Simulation summary

compound  symmetry  functional  largest local spin moment inside an integration sphere [Bohr magnetons]
CsMgFe2I8  P1  r2SCAN+U+rVV10  3.81
Ta$_{6}$W$_{5}$Fe  Immm, no. 71  r²SCAN  1.66
Ti$_{3}$CrC$_{2}$As$_{2}$  P3m1, no. 156  r²SCAN  1.98
FeAu$_{5}$  C2/m, no. 12  r²SCAN  3.34